First-principles data

the gas-phase dissociative ionization e⁻ + SbF3 → SbF2 + F⁺ + 2 e⁻ by B2GP-PLYP-D3(BJ)//ωB97X-D3(BJ) (remark: not checked against measurements) => thermochemical threshold energy at 0 K 22.30 eV
perovskite SrTiO3, (001) film clamped to the lattice of CaRuO3, space group I4cm, pseudocubic axes a ≤ b, single domain at 0 K and fixed strain by DFT-PBEsol (remark: the same calculation in r2SCAN+rVV10 missed its lab check; the cell is polar, so this may be a frozen ferroelectric's response; r2SCAN+rVV10 missed a lab check of how strain shifts anatase's soft mode; omits the quantum motion that keeps real SrTiO3 non-polar) => polarization induced by 1 MV/cm (normal to the film, in the softer sense) 5.34 μC/cm², energy density stored at 1 MV/cm (normal to the film, in the softer sense) 2.86 J/cm³
Co at the (20-21)[1-210] symmetric tilt grain boundary in hcp Ru, occupying Ru lattice sites, 1.39 solutes per nm² by LDA + Landauer transport (remark: the same calculation in r2SCAN missed its lab check on pure metals' clean boundaries; what a magnetic solute adds depends strongly on the functional; the functionals differ on the solute's moment; may not be converged; its magnetic state is unsure) => specific resistance of one spin channel alone (spin up) 0.966 fΩ m², specific resistance of one spin channel alone (spin down) 0.966 fΩ m²
amorphous SiO2 with 4.1 Si-CH3 per nm², O atom (in C5H8O2; bonded to H and C) of reacted acetylacetone (enol) (turned into C6H11O2 (with CH3 from the slab, on Si)), coverage 0.69 per nm² by r²SCAN on r²SCAN+rVV10 geometries (remark: one small patch, and a learned potential made the glass; other products may be lower) => Bader charge of O (ground state) -1.18 e, Bader charge of O (with the core hole, counting its charge) -0.69 e, adsorbate's gain of Bader electrons with the core hole (which overstates the charge transfer) 0.16
silicon at the sigma-3 (110) CSL twist boundary of body-centred cubic Mo, solute at the Mo site with the most free volume, 1 atom per 0.84 nm² by DFT-r2SCAN (remark: this method missed its lab check) => segregation energy from a substitutional site in bulk Mo (negative if bound) 0.09 eV
the gas-phase ligand exchange MoOF4 + Al(CH3)3 → MoO(CH3)F3 + Al(CH3)2F by ωB97X-D3(BJ) => transition-state entropy at 298 K and 1 bar (relative to the separated reactants, singlet path, step 2 of 2) -177.7 J/(mol K), zero-point contribution to the transition-state enthalpy (relative to the separated reactants, singlet path, step 2 of 2) 7.7 kJ/mol
amorphous Si3N4 surface with 4.3 NH2 nm⁻² and 4.3 NH nm⁻², reaction Mo(CO)6 → Mo(CO)5* + CO at a full inhibitor layer of hexafluoroacetylacetone (enol) (bound by Hhfac + NH2* → C5HO2F6* + NH3; 1.7 per nm²), 10 Pa gas pressure, 1.16 nm² cell by transition-state theory on rev-vdW-DF2//r²SCAN+rVV10 (remark: not checked against measurements; its edge-sharing tetrahedra may be unusually reactive; one patch of a glass that a learned potential made; the slab has a lower form; with estimated vibrations) => log10 of the net rate per site in s⁻¹, ignoring competing reactions (150 °C) -23.1, log10 of the net rate per site in s⁻¹, ignoring competing reactions (250 °C) -18.8, log10 of the net rate per site in s⁻¹, ignoring competing reactions (350 °C) -15.8
amorphous InGaZnO4, O atom (bonded to 1 In, 2 Ga and 2 Zn; 3.98 Å from the defect) at interstitial H (charge +1; as a hydroxyl; nearest metals Ga at 2.3 Å, Zn at 2.6 Å, In at 2.8 Å, In at 2.9 Å and In at 3.0 Å) by LAK on r²SCAN geometries (remark: such values missed their lab check; a learned potential made the glass; includes a lasting rearrangement of the glass) => quadrupole coupling C_Q of ¹⁷O 1.80 MHz
bare W(110), reaction Mo(NtBu)2(NMe2)2 → Mo(NtBu)2(NMe2)* + NMe2* (Mo(NtBu)2(NMe2)2 = bis(tert-butylimido)bis(dimethylamido)molybdenum) at a full inhibitor layer of (dimethylamino)trimethylsilane (bound by SiMe3(NMe2) → SiC5H14N* + ½ H2; 2.0 per nm²), less one molecule per cell,, 1.48 nm² cell by r²SCAN+rVV10 (remark: an unconfirmed saddle; the inhibitors move aside, over an unknown barrier) => Bader charge of the reacting Mo atom at the transition state 1.54 e, Bader charge of the reacting N atom at the transition state -1.19 e
the reaction SiF2N(CH3)2* → N(CH3)2* + SiF2* on Si-terminated TaSi2(10-12) by harmonic transition-state theory on rev-vdW-DF2 (remark: this method missed its lab check on barriers) => log10 of the forward rate constant in s⁻¹ (200 °C) 5.6, log10 of the forward rate constant in s⁻¹ (300 °C) 7.0, log10 of the forward rate constant in s⁻¹ (400 °C) 8.0, log10 of the backward rate constant in s⁻¹ (300 °C, per site at unit coverages) 10.7
hydrogen loss from adsorbed CH3 (CH3* → CH2* + H*) on the Si/Ti-terminated C54-TiSi2(131) slab with bulk axes a < b < c by r²SCAN+rVV10//rev-vdW-DF2 (remark: the same calculation in rev-vdW-DF2 missed its lab check) => activation barrier from the adsorbed reactant 0.84 eV
bare copper(111), reaction RuCp2 → C10H9Ru* + H* (by C-H scission; RuCp2 = bis(cyclopentadienyl)ruthenium) at a full inhibitor layer of pyridine (bound by pyridine → C5H4N* + ½ H2; 4.7 per nm²), less one molecule per cell,, A = 1.48 nm² per cell by rev-vdW-DF2//r²SCAN+rVV10 (remark: not checked against measurements) => transition-state energy (relative to the separated reactants) 1.47 eV, activation barrier (from the adsorbed state) 1.99 eV, shift of the transition-state energy by the inhibitor (inhibited less uninhibited surface, each at its best site) 1.00 eV, reaction energy (from the separated reactants to the adsorbed products) 0.78 eV
bare Co(0001), reaction BuPO3H2 → O2P(OH)Bu* + H* (by O-H scission; BuPO3H2 = butylphosphonic acid), 1.47 nm² cell, gas at 10 Pa by transition-state theory on rev-vdW-DF2//r²SCAN+rVV10 (remark: this method missed its lab check on sticking probabilities; assumes that the H is carried off) => log10 of the net rate per site in s⁻¹, ignoring competing reactions (150 °C) 4.3, log10 of the net rate per site in s⁻¹, ignoring competing reactions (250 °C) 4.3, log10 of the net rate per site in s⁻¹, ignoring competing reactions (350 °C) 4.3, log10 of the net rate per site in s⁻¹, ignoring competing reactions (450 °C) 4.2
one Mo atom on free-standing monolayer 1H-MoSe2 with two Se vacancies, one in each face and as close as they can be by rev-vdW-DF2 on r²SCAN+rVV10 geometries (remark: not checked against measurements; leaving the opening costs more) => barrier to pass through the sheet from where it lands 1.64 eV
wurtzite GaN, Vac_{Ga}–B_{Ga}, M_tot = 1 μ_B at q = +2, M_tot = 0 μ_B at q = +1, metastable state at q = +1 by DFT-HSE06 (remark: the same atoms are lower as another defect; the spin is unsure; may be a broken-symmetry spin state) => mass-weighted displacement ΔQ between the charge states (+2/+1) 1.99 amu^½ Å, largest displacement of an atom between the charge states (+2/+1) 0.21 Å
Si(100)-(2×1) with two H per dimer, one on each dimer atom, reaction Si-H* + MoCl5 → Si-Cl* + MoHCl4, A = 1.18 nm² per cell by HSE06-D3(BJ)//r²SCAN+rVV10 (remark: not checked against measurements) => reaction energy (from the separated reactants to the adsorbed products) -0.95 eV, reaction energy (from the separated reactants to the separated products) -0.36 eV, desorption energy of the gaseous product 0.59 eV
RuH(PF3)3_ads → RuH(PF3)2_ads + PF3_ads step on the Ru/Si-terminated surface of CsCl-type RuSi(110) by harmonic transition-state theory on r²SCAN+rVV10//rev-vdW-DF2 (remark: the same calculation in rev-vdW-DF2 missed its lab check on barriers) => log10 of the forward rate constant in s⁻¹ (200 °C) 1.9, log10 of the forward rate constant in s⁻¹ (300 °C) 3.7, log10 of the forward rate constant in s⁻¹ (400 °C) 5.0, log10 of the backward rate constant in s⁻¹ (300 °C, per site at unit coverages) 2.8
ClF3 adsorbed on hydroxylated anatase TiO2(001), with 4.7 terminal OH per nm², coverage 0.78 per nm², intact by rev-vdW-DF2//r²SCAN+rVV10 (remark: not checked against measurements; partly dissociated, with a bond stretched by over 18%; the real surface's reconstruction is left out) => adsorption energy (negative if bound) -0.89 eV
Fe3C-type Pt3Si, r2SCAN-relaxed structure, c < a < b by r²SCAN + Boltzmann transport with a constant mean free path (remark: this method missed its lab check; a component's sign depends on the scattering that is assumed; the bands' parts of the mean Hall coefficient nearly cancel, so unequal scattering could change even its sign) => ordinary weak-field Hall coefficient at 295 K (negative if electron-like) (field along a) 5.48 ×10⁻¹⁰ m³/C, ordinary weak-field Hall coefficient at 295 K (negative if electron-like) (field along b) -0.609 ×10⁻¹⁰ m³/C, ordinary weak-field Hall coefficient at 295 K (negative if electron-like) (field along c) 10.4 ×10⁻¹⁰ m³/C, ordinary weak-field Hall coefficient at 295 K (negative if electron-like) (averaged over directions) 5.08 ×10⁻¹⁰ m³/C
K interstitial in a-SrTiO3, charge state +1, ground-state site in each structural model, averaged over models by DFT-r2SCAN (remark: this method missed its lab check; a learned potential made the glass) => distance from K to its nearest atom 2.55 Å
Ir(CO) adsorbed on the Al/Ir-terminated IrAl(110) surface by RPBE//rev-vdW-DF2 (remark: the same calculation in rev-vdW-DF2 missed its lab check) => formation energy (against Ir(s), CH4(g), H2O(g) and H2(g)) 2.19 eV
low-k OSG hydrolysis in water with H3PO4 assisting (cluster Si(CH3)3-OSiH3, Si-O bond broken), with 3 extra water molecules treated explicitly, 1 mol L⁻¹ etchant, direct pathway involving no adduct by PBE0-D3(BJ)/SMD//B3LYP-D4 (remark: this method missed its lab check) => Gibbs energy of the reactant complex relative to the separated reactants (25 °C) 16.2 kJ/mol, Gibbs energy of the transition state relative to the separated reactants (Si-O forms, Si-O breaks and 2 H transfers, 25 °C) 102.2 kJ/mol, Gibbs energy of the product complex relative to the separated reactants (25 °C) 26.1 kJ/mol
gas-phase ion-pair formation e⁻ + Mo(NtBu)2(OH)2 → Mo(NtBu)2(OH)⁺ + OH⁻ + e⁻ by ωB97M-V//ωB97X-D3(BJ) (remark: not checked against measurements) => thermochemical threshold energy at 0 K 9.69 eV
the gas-phase dissociative electron attachment e⁻ + SiH3(OPh) → SiH3⁻ + OPh by CCSD(T)//ωB97X-D3(BJ) (remark: not checked against measurements) => thermochemical threshold energy at 0 K 2.62 eV
amorphous InZnO_x (In/Zn = 1/3), O atom (bonded to 1 In and 2 Zn; 2.68 Å from the defect) at an O vacancy holding two H (charge +2; as one H on metal and a hydroxyl; the missing O was bonded to 1 In and 3 Zn; nearest metals Zn at 1.9 Å, Zn at 1.9 Å, In at 2.4 Å, Zn at 2.5 Å and Zn at 3.0 Å) by DFT-r2SCAN (remark: not checked against measurements; a learned potential made the glass; without the cell's charged background, about 0.2 eV higher per unit of positive charge; with the core hole its sign may differ) => initial-state O 1s binding-energy shift (relative to its element's mean in the defect-free film) -0.03 eV, initial-state O 1s binding-energy shift (relative to the same atom without the defect) 0.50 eV
Ca1 Ge2 Pt1 (Immm, no. 71), structure optimized with r2SCAN, axes chosen so that c > b > a by r²SCAN + Boltzmann transport with a constant mean free path (remark: not checked against measurements) => transverse orbital magnetoresistance Δρ/ρ (averaged over three axes, with field times mean free path at 100 T nm) 2.3 %, transverse orbital magnetoresistance Δρ/ρ (averaged over three axes, with field times mean free path at 1000 T nm) 55 %, longitudinal orbital magnetoresistance Δρ/ρ (averaged over three axes, with field times mean free path at 100 T nm) 1.3 %, longitudinal orbital magnetoresistance Δρ/ρ (averaged over three axes, with field times mean free path at 1000 T nm) 26 %
wurtzite AlN with La on 16.7% of the cation sites, (0001) film at +2% biaxial strain, one quasi-random Al40La8N48 cell, single domain by r²SCAN+rVV10 => clamped-ion piezoelectric constant e33 -0.55 C/m², internal-strain part of the piezoelectric constant e33 2.04 C/m², clamped-ion elastic constant C33 377 GPa
CH3NCH2 adsorbed at the Al-terminated γ-TiAl(110) surface by RPBE//rev-vdW-DF2 (remark: the same calculation in rev-vdW-DF2 missed its lab check) => adsorption energy (negative if bound) -0.44 eV, formation energy (against CH4(g), NH3(g) and H2(g)) 2.87 eV
SnS-structured SnS in the monolayer limit, at +2% strain along the armchair axis with the other axis held, uniform polarization reversal at fixed lattice by HSE06 on r²SCAN+rVV10 geometries (remark: not checked against measurements; not at this method's own saddle) => switching barrier 122.31 meV per 4-atom cell
reaction CHFBr2(g) + e⁻ → CHBr2⁻(g) + F(g) by ωB97M-V//ωB97X-D3(BJ) (remark: not checked against measurements) => thermochemical threshold energy at 0 K 2.94 eV
hafnium–bismuth neutral-atom pair in isolation, ΔE = E_pair − ΣE_atom, lowest electronic state identified by scalar-relativistic ωB97M-V (remark: not checked against measurements; lacks spin-orbit coupling, which matters here) => interaction energy (2 Å apart) 3.764 eV, interaction energy (2.2 Å apart) -0.161 eV, interaction energy (2.4 Å apart) -1.633 eV
the gas-phase dissociative ionization e⁻ + HfCl(OMe)3 → Hf(OMe)3 + Cl⁺ + 2 e⁻ by ωB97M-V//ωB97X-D3(BJ) (remark: not checked against measurements) => thermochemical threshold energy at 0 K 18.43 eV